Simulation summary

Calculations on VSbO5 (space group No. 15) with r2SCAN+U yield a mass per unit volume of 4.16 g/cm³ and an energy relative to competing phases of -34 meV atom⁻¹.
With r²SCAN, we obtain for Zn3BeTe4 (space group No. 215) a mass per unit volume of 5.50 g/cm³, an energy relative to competing phases of 12 meV atom⁻¹ and an E_coh per atom of 2.69 eV/atom.
With r²SCAN, we obtain for In3CrO6 (space group No. 206) a mass per unit volume of 6.66 g/cm³, an energy relative to competing phases of 37 meV atom⁻¹ and an E_coh per atom of 4.73 eV/atom.
With r²SCAN, we obtain for D03 Fe3Ni a mass per unit volume of 8.10 g/cm³, an energy relative to competing phases of 27 meV atom⁻¹, an E_coh per atom of 4.70 eV/atom and a N(EF) of 0.69 per eV per atom.
Calculations on BaLa2Ru (space group No. 59) with r²SCAN yield a mass per unit volume of 5.53 g/cm³, an energy relative to competing phases of 36 meV atom⁻¹, an E_coh per atom of 4.25 eV/atom and a N(EF) of 0.59 per eV per atom.
Calculations on ScCr(BO3)2 (space group No. 148) with r2SCAN+U yield a mass per unit volume of 3.81 g/cm³ and an energy relative to competing phases of 2 meV atom⁻¹.
With r²SCAN, we obtain for Nd3PS3 (space group R3c) (no spin) a mass per unit volume of 5.77 g/cm³.
Calculations on Mg2HfZr2 (space group I4/mmm) with r²SCAN yield a mass per unit volume of 6.01 g/cm³, an energy relative to competing phases of -4 meV atom⁻¹, an E_coh per atom of 4.27 eV/atom and a N(EF) of 0.69 per eV per atom.
With r²SCAN, we obtain for BaGa(BO3)F2 (space group No. 190) a mass per unit volume of 5.08 g/cm³, an energy relative to competing phases of -17 meV atom⁻¹ and an E_coh per atom of 5.73 eV/atom.
Calculations on Ag2TeS3 (space group No. 9) with r2SCAN+rVV10 yield a mass per unit volume of 5.39 g/cm³, an energy relative to competing phases of -5 meV atom⁻¹ and an E_coh per atom of 3.10 eV/atom.
With r²SCAN, we obtain for Mg2Ge3O8 (space group No. 12) a mass per unit volume of 4.92 g/cm³, an energy relative to competing phases of 94 meV atom⁻¹ and an E_coh per atom of 5.04 eV/atom.
With r2SCAN+U, we obtain for LiLa4NiO8 (space group No. 65) a mass per unit volume of 6.85 g/cm³ and an energy relative to competing phases of -37 meV atom⁻¹.